Simulation summary

Holes in In₃AsP₂ in Cc was studied in r²SCAN + spin-orbit coupling (remark: The undoped crystal's own electrons and holes change the coefficient by 10 μV/K or more up to 10¹⁸ per cm³ at 900 K, and the second set's often at heavier doping and lower temperature too. Those values hang on the gap, and on giving electrons and holes the same relaxation time. r2SCAN usually makes a gap too narrow. HSE06 gives these bands a gap of 1.02 eV), where its Seebeck coefficient at 900 K and a carrier concentration of 1e+18 cm⁻³ equals 458 μV/K, its Seebeck coefficient at 900 K and a carrier concentration of 1e+19 cm⁻³ equals 468 μV/K, its Seebeck coefficient at 900 K and a carrier concentration of 1e+20 cm⁻³ equals 279 μV/K and its Seebeck coefficient at 900 K and a carrier concentration of 1e+21 cm⁻³ equals 115 μV/K.
Free carriers (electrons) in ZnSnO₃ in R-3c was studied in r²SCAN + spin-orbit coupling, where its Seebeck coefficient at 900 K and a carrier concentration of 1e+18 cm⁻³ equals -440 μV/K, its Seebeck coefficient at 900 K and a carrier concentration of 1e+19 cm⁻³ equals -248 μV/K and its Seebeck coefficient at 900 K and a carrier concentration of 1e+20 cm⁻³ equals -92 μV/K.
Within PBEsol on HSE06 bands + spin-orbit coupling, holes in ordered GaAs₀.₂₅P₀.₇₅ in P-43m is found to have a 300 K drift mobility of 330 cm²/(V s), a weighted carrier mobility at 300 K of 220 cm²/(V s), a diffusion coefficient D at 300 K of 8.5 cm²/s, a τ_m(300 K) of 88 fs, a percentage of resistivity due to acoustic-phonon scattering, rounded to the nearest 5 percent of 25 and a 300 K effective mass for conductivity calculations of 0.47 mₑ.
Within r²SCAN and r²SCAN+rVV10, As₂SO₆ in P2₁2₁2 (remark: signs depend on the cell's orientation) is found to have an ionic contribution to the clamped EO tensor element r41 of -3.62 pm/V, an ionic contribution to the clamped EO tensor element r52 of -2.58 pm/V and an ionic contribution to the clamped EO tensor element r63 of -0.60 pm/V.